{"compound": "Ni₂NbSi", "space_group": "P2₁", "method": "DFT (r2SCAN)", "total magnetic moment per atom [μB/atom]": 0.00}
{"compound": "TaMn₃Co₄", "space_group": "I4/mmm", "method": "revTPSS", "total magnetic moment per atom [μB/atom]": 0.29}
{"compound": "Li2MnNb2O5", "space_group": "R3m", "method": "r2SCAN+U", "total magnetic moment per atom [μB/atom]": 0.00}
{"compound": "MgScN", "space_group": "P3m1", "method": "DFT (r2SCAN)", "total magnetic moment per atom [μB/atom]": 0.00}
{"compound": "Mn₅AgGe₄", "space_group": "Pbcm", "method": "DFT (r2SCAN)", "remark": "the magnetic order is undecided", "total magnetic moment per atom [μB/atom]": 1.55}
{"compound": "Pd₃Si", "space_group": "I4/mcm", "method": "DFT (r2SCAN)", "total magnetic moment per atom [μB/atom]": 0.00}
{"compound": "Al2HfSe5", "space_group": "P3m1", "method": "r2SCAN+rVV10", "total magnetic moment per atom [μB/atom]": 0.00}
{"compound": "Co3TeO5", "space_group": "P-1", "method": "r2SCAN+U+rVV10", "total magnetic moment per atom [μB/atom]": 0.00}
{"compound": "BaCaSi", "space_group": "P4/nmm", "method": "r2SCAN+rVV10", "total magnetic moment per atom [μB/atom]": 0.00}
{"compound": "Sr₃V₂MoGe₃", "space_group": "Pmma", "method": "DFT (r2SCAN)", "remark": "the magnetic order is undecided", "total magnetic moment per atom [μB/atom]": 0.06}
{"compound": "Hf₃O₅", "space_group": "I4̄m2", "method": "DFT (r2SCAN)", "total magnetic moment per atom [μB/atom]": 0.00}
{"compound": "Ca₅(BO₃)₃F", "space_group": "Cm", "method": "DFT (r2SCAN)", "total magnetic moment per atom [μB/atom]": 0.00}
{"compound": "BaMo₂O₇", "space_group": "P4/mmm", "method": "DFT (r2SCAN)", "total magnetic moment per atom [μB/atom]": 0.00}
{"compound": "NiAu₂ZrO₄", "space_group": "Pm", "method": "r2SCAN+U", "remark": "the magnetic order is undecided", "total magnetic moment per atom [μB/atom]": 0.18}
{"compound": "YCo3Ti2N4", "space_group": "R-3m", "method": "DFT (r2SCAN)", "total magnetic moment per atom [μB/atom]": 0.00}
{"compound": "BaIn₂ZrSe₆", "space_group": "Pnma", "method": "DFT (r2SCAN)", "total magnetic moment per atom [μB/atom]": 0.00}
{"compound": "Y₂ZrGeSe₆", "space_group": "Cm", "method": "r2SCAN+rVV10", "total magnetic moment per atom [μB/atom]": 0.00}
{"compound": "CrTiF8", "space_group": "P41212", "method": "r2SCAN+U+rVV10", "remark": "the magnetic order is undecided", "total magnetic moment per atom [μB/atom]": 0.20}
{"compound": "CuCd₃Os₄O₁₃F", "space_group": "Cm", "method": "r2SCAN+U", "total magnetic moment per atom [μB/atom]": 0.01}
{"compound": "BeMoO₄", "space_group": "I4̄", "method": "DFT (r2SCAN)", "total magnetic moment per atom [μB/atom]": 0.00}
{"compound": "Fe₃H", "space_group": "I4/mmm", "method": "DFT (r2SCAN)", "total magnetic moment per atom [μB/atom]": 1.94}
{"compound": "NaYCoWO₆", "space_group": "P2₁", "method": "r2SCAN+U", "total magnetic moment per atom [μB/atom]": 0.00}
{"compound": "BeTi₂O₅", "space_group": "Cmcm", "method": "hybrid DFT (HSE06)", "total magnetic moment per atom [μB/atom]": 0.00}
{"compound": "K₃Tc₂O₄F₃", "space_group": "I4/mmm", "method": "DFT (r2SCAN)", "total magnetic moment per atom [μB/atom]": 0.00}
{"compound": "ScAgC", "space_group": "Ama2", "method": "DFT (r2SCAN)", "total magnetic moment per atom [μB/atom]": 0.00}
{"compound": "Hf₂TaWTc₃Zn", "space_group": "P4mm", "method": "DFT (r2SCAN)", "total magnetic moment per atom [μB/atom]": 0.00}
{"compound": "Ca₃IrO₅", "space_group": "P1̄", "method": "r2SCAN+rVV10", "total magnetic moment per atom [μB/atom]": 0.00}
{"compound": "Nb₆WBi", "space_group": "Pm3̄", "method": "DFT (r2SCAN)", "total magnetic moment per atom [μB/atom]": 0.00}
{"compound": "BiSc₂AlTe₅", "space_group": "P2₁/m", "method": "r2SCAN+rVV10", "total magnetic moment per atom [μB/atom]": 0.00}
{"compound": "K₂Ba₃Ta₂Re₂O₁₃", "space_group": "Cmcm", "method": "DFT (r2SCAN)", "total magnetic moment per atom [μB/atom]": 0.00}
{"compound": "Cs₂MgV₈Si₁₆O₄₆", "space_group": "P1", "method": "r2SCAN+U+rVV10", "remark": "the magnetic order is undecided", "total magnetic moment per atom [μB/atom]": 0.00}
{"compound": "LaAl₄Si₃", "space_group": "Cmcm", "method": "DFT (r2SCAN)", "total magnetic moment per atom [μB/atom]": 0.00}